- LiTb2CuO2Se2 in P-4m2: DFT-r2SCAN size of the Cu NMR quadrupolar coupling CQ 4.03 MHz, highest NQR transition frequency for Cu 2.02 MHz, Se-site Vzz 7.63 ×10²¹ V/m², η of the EFG at Se 0.85
- Cs2CaCuBr5 in Cmc21: r2SCAN+rVV10 size of the Cu NMR quadrupolar coupling CQ 16.6 MHz, highest NQR transition frequency for Cu 8.83 MHz
- monoclinic KMnP4O12 in C2/m, #12: r2SCAN+U size of the Mn NMR quadrupolar coupling CQ 38.6 MHz, highest NQR transition frequency for Mn 11.6 MHz
- Ca2La3Sb3 in P63/mcm: r2SCAN+rVV10 size of the La NMR quadrupolar coupling CQ 32.6 MHz, highest NQR transition frequency for La 6.87 MHz, Sb-site Vzz -8.99 ×10²¹ V/m², η of the EFG at Sb 0.64, size of the Sb NMR quadrupolar coupling CQ 118 MHz, highest NQR transition frequency for Sb 33.1 MHz
- rhombohedral Sc4CoPd2 in R-3m, #166: DFT-r2SCAN size of the Pd NMR quadrupolar coupling CQ 30.6 MHz, highest NQR transition frequency for Pd 9.16 MHz
- orthorhombic Ta2NbB4 in Immm, #71: DFT-r2SCAN size of the Nb NMR quadrupolar coupling CQ 37.3 MHz, highest NQR transition frequency for Nb 5.87 MHz
- orthorhombic CaNiSb in Pnma, #62: DFT-r2SCAN size of the Ni NMR quadrupolar coupling CQ 9.72 MHz, highest NQR transition frequency for Ni 5.14 MHz, Sb-site Vzz 7.53 ×10²¹ V/m², η of the EFG at Sb 0.20, size of the Sb NMR quadrupolar coupling CQ 98.8 MHz, highest NQR transition frequency for Sb 29.4 MHz
- rhombohedral LaIn2GaBr6 in R3, #146: r2SCAN+rVV10 size of the Ga NMR quadrupolar coupling CQ 5.61 MHz, highest NQR transition frequency for Ga 2.80 MHz